monoclinic Sc$_{6}$PTe$_{3}$Se$_{2}$ (C2/m, #12) was studied in BLYP, where its density of states within about 0.4 eV of the Fermi level equals 0.506 states/eV per atom.